{"compound": "orthorhombic TaAu₅(010) surface", "space_group": "Amm2, #38", "system": "thickness t = 4.2 Å", "method": "DFT-HSE06", "electronic density of states near the Fermi level (within about 0.2 eV) [states/eV per atom]": 0.361}
{"compound": "hexagonal Zr₃PtNi₂Zn₃(101̄0) surface", "space_group": "P6̄2m, #189", "system": "thickness t = 18.0 Å", "method": "DFT-HSE06", "electronic density of states near the Fermi level (within about 0.2 eV) [states/eV per atom]": 0.564}
{"compound": "tetragonal TiPt₃(100) surface", "space_group": "I4/mmm, #139", "system": "thickness t = 9.7 Å", "method": "DFT-r2SCAN", "electronic density of states near the Fermi level (within about 0.2 eV) [states/eV per atom]": 0.751}
{"compound": "Ti2TaSn", "space_group": "P4/mmm", "system": "(110) surface, 4.8 Å film", "method": "mBEEF", "electronic density of states near the Fermi level (within about 0.2 eV) [states/eV per atom]": 1.444}
{"compound": "RuRhCoAl", "space_group": "P3m1", "system": "(11-20) surface, 4.1 Å film", "method": "r2SCAN+rVV10", "electronic density of states near the Fermi level (within about 0.2 eV) [states/eV per atom]": 0.757, "spin polarization P close to the Fermi level [%]": -33.09, "largest single-site spin moment (m_max) [μB]": 2.217}
{"compound": "tetragonal LaIrSbO", "space_group": "P4/nmm, #129", "method": "r2SCAN+D3(BJ)-ATM", "electronic density of states near the Fermi level (within about 0.2 eV) [states/eV per atom]": 0.305}
{"compound": "Pd2Au2Ag3", "space_group": "C2/m", "system": "(100) surface, 8.8 Å film", "method": "DFT-r2SCAN", "electronic density of states near the Fermi level (within about 0.2 eV) [states/eV per atom]": 0.260}
{"compound": "Sr3Al2Ge2", "system": "(010) film, about 7 Å thick", "method": "DFT-PBEsol", "electronic density of states near the Fermi level (within about 0.2 eV) [states/eV per atom]": 0.620}
{"compound": "trigonal PtAgBi₂(101̄0) surface", "space_group": "P3̄m1, #164", "system": "thickness t = 3.8 Å", "method": "mBEEF", "electronic density of states near the Fermi level (within about 0.2 eV) [states/eV per atom]": 0.257}
{"compound": "tetragonal AgCu₇(110) surface", "space_group": "P4/mmm, #123", "system": "thickness t = 9.2 Å", "method": "r2SCAN+D3(BJ)", "electronic density of states near the Fermi level (within about 0.2 eV) [states/eV per atom]": 0.275}
{"compound": "hexagonal Al₅Si(101̄0) surface", "space_group": "P6̄2m, #189", "system": "thickness t = 16.9 Å", "method": "DFT-PBEsol", "electronic density of states near the Fermi level (within about 0.2 eV) [states/eV per atom]": 0.429}
{"compound": "Ba3AuAg3", "space_group": "C2/m", "system": "(100) surface, 11.2 Å film", "method": "r2SCAN+SOC", "electronic density of states near the Fermi level (within about 0.2 eV) [states/eV per atom]": 0.613}
{"compound": "rhombohedral PdNi₃(101̄0) surface", "space_group": "R3̄m, #166", "system": "thickness t = 4.4 Å", "method": "DFT-r2SCAN", "electronic density of states near the Fermi level (within about 0.2 eV) [states/eV per atom]": 0.891, "spin polarization P close to the Fermi level [%]": -68.26, "largest single-site spin moment (m_max) [μB]": 1.061}
{"compound": "CaHf4Zn5", "space_group": "P4/mmm", "system": "(110) surface, 7.0 Å film", "method": "DFT-r2SCAN", "electronic density of states near the Fermi level (within about 0.2 eV) [states/eV per atom]": 0.768}
{"compound": "orthorhombic MoCo₂", "space_group": "Cmcm, #63", "method": "DFT-PBEsol", "electronic density of states near the Fermi level (within about 0.2 eV) [states/eV per atom]": 1.124, "modulus of rigidity (Hill average) [GPa]": 133.1, "E_VRH [GPa]": 345.6, "Poisson's ratio from the Hill-averaged bulk and shear moduli": 0.299, "longitudinal wave speed cL in a polycrystal [km/s]": 6.749, "S-wave velocity of the polycrystalline material [km/s]": 3.617}
{"compound": "orthorhombic La₂IrPd(010) surface", "space_group": "Amm2, #38", "system": "thickness t = 3.9 Å", "method": "mBEEF", "electronic density of states near the Fermi level (within about 0.2 eV) [states/eV per atom]": 0.801}